[optB86b-vdW on r²SCAN geometries] NbN (P6̄m2, hexagonal), Ru replacing Nb (Ru_Nb) (remark: not checked against measurements): solution energy (against bulk Ru and bulk Nb) = 3.71 eV
[r²SCAN] TiTaN2 (I41/amd), Al on Ta's site, an ordered alloy (remark: not checked against measurements): solution energy (against bulk Al and bulk Ta) = -0.24 eV
[r²SCAN] extra Cu atom in amorphous SiO₂ with one OH group per six Si, charge 0, mean over cells' lowest sites (remark: not checked against measurements; the glass is a bond-switching model): solution energy (against bulk Cu) = 2.66 eV, solution energy (against a free Cu atom) = -1.24 eV
[optB86b-vdW on r²SCAN geometries] CuAl₂ (I4/mcm, tetragonal), Si replacing Cu (Si_Cu), rich limits set by the pure elements or spontaneous vacancies, ignoring other compounds (remark: not checked against measurements): solution energy (Cu-rich, Si from bulk Si) = 0.76 eV, solution energy (Al-rich, Si from bulk Si) = 0.28 eV
[DD-PBE0 on r²SCAN geometries] an extra Mg atom in amorphous SiOₓ with x = 1.5, charge +2, Fermi level at mid-gap, mean over cells' lowest sites (remark: not checked against measurements; the glass is a bond-switching model; the glass settled further in some cells): solution energy (against a free Mg atom) = 0.04 eV
[r²SCAN] TaN (P6̄m2, hexagonal), Ag interstitial defect (Agᵢ) (remark: not checked against measurements; a lower, disordered structure isn't counted; it pushes an atom of N off its site): solution energy (against bulk Ag) = 14.58 eV
[DD-PBE0 on r²SCAN geometries] single Ga interstitial in amorphous SiOₓ, x = 1.5, charge +3, Fermi level at mid-gap, mean over cells' lowest sites (remark: not checked against measurements; the glass is a bond-switching model): solution energy (against a free Ga atom) = 3.94 eV
[DD-PBE0 on r²SCAN geometries] an extra La atom in hydrogenated amorphous carbon (a-C:H) with 36% H, charge +1, Fermi level at mid-gap, mean over cells' lowest sites (remark: not checked against measurements; the glass is a bond-switching model; the glass settled further in some cells): solution energy (against a free La atom) = -3.10 eV